Simulation summary

Crystal, Space group, Method, "Computed lowest unoccupied minus highest occupied band energy on the Brillouin-zone sampling grid (can exceed the band gap, 0 if smaller than 0.1 eV) [eV]"
monoclinic TiCo3Cs2F12, C2/m, r2SCAN meta-GGA, 0.86
Li3VF6, P21/c, PBE+U, 2.57
orthorhombic Co2BaAs4, Fddd, DFT (PBE), 0.00
rhombohedral ZnCr3Li4O8, R-3m, PBE+U, 0.00
Co2Zn3O5, P-1, r2SCAN meta-GGA, 0.68
Li4FeAl3O8, R-3m, PBE+U, 2.63
trigonal CoCr13P6, P3m1, DFT (PBE), 0.00
La4CoZn, F-43m, DFT (PBE), 0.00